- VW₃ (space group Cmmm), -1% biaxial strain parallel to (001): DFT (PBE) density of states within about 0.2 eV of the Fermi level 0.476 states/eV per atom, energy relative to the unstrained cell 4.754 meV/atom, mean in-plane stress, positive in tension -4.969 GPa
- ZrSnS₂Se₂, 2D sheet: HSE03 (remark: doubtful) electron affinity 6.19 eV
- SnS2, sheet: hybrid DFT (HSE06) ionization energy 7.42 eV
- Sn₆SSe₅ (space group Amm2), -1% biaxial strain parallel to (001): rev-vdW-DF2 volume 26.0 Å³/atom
- Au₂Ga (space group I4/mmm): DFT (r2SCAN) (remark: without LO-TO splitting) top optical phonon 128 cm-1
- AuAgMg₂ (space group P4/mmm): DFT (PBEsol) energy of formation -0.43 eV/atom
- NaNO₃ (nitrate of soda) (space group R32), under +2.25% shear between [1-100] and [0001]: DFT (PBE) static permittivity 6.4; vs lab value: unstrained NaNO3 (R-3c): static permittivity 6.85 (at 166 kHz)
- monoclinic caesium hydrogen sulphate: DFT (PBEsol) energy of formation -1.69 eV/atom; vs lab value: formation enthalpy -1158.1 kJ/mol (298 K)
- ordered Ta₀.₅Nb₀.₅N (space group Ama2), +0.8% biaxial strain parallel to (100): MACE-MPA-0 (machine-learned potential) energy relative to the unstrained cell 3.486 meV/atom, mean in-plane stress, positive in tension 6.317 GPa
- Ge₃As₅ (space group R3m), under 1 GPa pressure: DFT (r2SCAN) (remark: doubtful: it relaxed to a cell whose proportions differ from the given one's by over 8%) density of states within about 0.2 eV of the Fermi level 0.289 states/eV per atom
- Sn2C3 (space group R-3m): rev-vdW-DF2 density of states within about 0.2 eV of the Fermi level 0.244 states/eV per atom
- cubic perovskite CaPdH₃: DFT-LDA density of states within about 0.2 eV of the Fermi level 0.138 states/eV per atom
- K₂SnGeCl₆ (space group Pm), -0.75% biaxial strain parallel to (100): DFT (r2SCAN) mean electron mass 1.66 m_e
- CsMnHfF7 (space group Cmcm): PBE+U volume 16.3 Å³/atom
- BaMn₂As₂ (barium manganese arsenide) (space group I4/mmm), (110)-plane biaxial strain: +3%, cell clamped out of plane: DFT (PBEsol) mean distance to the nearest neighbour 2.669 Å, shortest distance from As to its first shell of neighbours 2.479 Å, longest distance from As to its first shell of neighbours 2.479 Å
- ordered In₀.₇₅Al₀.₂₅P (space group P-4m2): DFT (PBEsol) bulk modulus 71 GPa